crystal & space group & system & theory & remark & result \\
\hline
monoclinic zirconia & - & Ge substitutional on Zr next to a Sr substitutional on Zr, charge -1, spin 1/2, about C1 symmetry, nucleus: Zr with 7 O at 2.00 to 2.36 Å, 2.15 Å from the atom with the most spin & DD-PBE0 on HSE06 geometries & this charge is never the stable one; the isotropic part is numerically unsure by about 3 MHz; the isotropic part lacks core polarization & isotropic ⁹¹Zr hyperfine coupling a 12.6 MHz \\
amorphous oxide with a metal composition of In:Ga:Zn = 1:1:2 & - & O atom (bonded to 1 In, 1 Ga and 1 Zn; 3.33 Å from the defect) at an O vacancy holding one H (charge -1; as H on metal; the missing O was bonded to 1 Ga and 2 Zn; nearest metals Zn at 1.6 Å, Ga at 1.7 Å, Zn at 2.1 Å, Zn at 3.2 Å and Ga at 3.3 Å) & r2SCAN meta-GGA & not checked against measurements; a learned potential made the glass; it may ionize in a larger cell; metals trap two of the electrons, and in HSE06 such forms are almost never as stable as charge +1; without the cell's charged background, about 0.2 eV higher per unit of positive charge; with the core hole its sign may differ & initial-state O 1s binding-energy shift (relative to its element's mean in the defect-free film) -0.14 eV; initial-state O 1s binding-energy shift (relative to the same atom without the defect) -0.09 eV \\
unsupported (111) nanosheet comprising 6 cationic layers of orthorhombic Pca21-HfO2 & - & polar axis ∥ c, per 1×2 cell (90 Å²): 2 adsorbed OH⁻ (+P face), 2 adsorbed H⁺ (−P face), 1 Si_Hf (outermost cation layer, −P face) & r2SCAN on r2SCAN+rVV10 geometries & not checked against measurements & solution energy (taking up α-cristobalite and giving off monoclinic HfO2) 0.845 eV per Si \\
diamond cubic silicon & No. 227 & substitutional C impurity next to a substitutional In impurity, charge 0, spin 1/2, about Cs symmetry, nucleus: C with 3 Si at 1.94 to 1.95 Å and 1 In at 2.31 Å, part of the defect, 4.17 Å from the atom with the most spin & r2SCAN on HSE06 geometries & the cell is far too small for this state & net spin on the atom (in its Voronoi cell) 0.009 electrons \\